DFT results

[RPBE//r2SCAN+rVV10] non-crystalline Si2N2O with functional groups at areal densities of 1.7 nm⁻² (NH2), 3.4 nm⁻² (OH) and 3.4 nm⁻² (NH), etch step (*NH)(*O)SiF2 + HF(g) + H2O(g) → (*O)SiF3···*NH2 + H2O(g) (HF adding across the Si-N back bond, with H2O as the proton's relay; once the site has reacted with 1 HF), at the Si that starts bonded to F at 1.58, F at 1.60, O at 1.62 and N at 1.68 Å, 1.18 nm² cell (remark: r2SCAN+rVV10 missed its lab check on barriers; a lower path may exist; its edge-sharing tetrahedra may be unusually reactive; one patch of a glass that a learned potential made; one site of one small amorphous model; other bonds change too; the surface is metastable, as it has a lower form): backward barrier from the surface-bound products = 1.40 eV
[r2SCAN+rVV10] NH2/H-terminated GaN(10-10) (one NH2 per surface Ga, one H per surface N), etch step *NH + HCl(g) → Cl (on 1 Ga) + *NH-H (HCl splitting its H-Cl bond), 0.99 nm² cell (remark: not checked against measurements; a barrierless path may exist; a higher saddle may lie on the way; the saddle covers only a later part of the step; the saddle covers only part of the step): energy barrier for the reverse reaction = 0.20 eV
[HSE06] missing O atom near the interface of a HfO2 film on Si(001), 1.1 Å into the amorphous HfO2 from interface 1, the upper (001) face of Si against HfO2, total charge +1, reaction: H in the O vacancy → the vacancy + H on a nearby anion (remark: one path at one site in one model; the products have a lower arrangement; not checked against measurements): barrier height for the reverse reaction = 1.18 eV, reaction energy = 0.33 eV
[HISS] regular O atom near the a-HfO2/a-In2O3 interface, 1.7 Å into the amorphous HfO2 from interface 2, total charge +1, reaction: O-H → H on another O, sought towards the channel's middle (remark: one path at one site in one model; the products have a lower arrangement; not checked against measurements): barrier height for the reverse reaction = 0.10 eV, reaction energy = 0.06 eV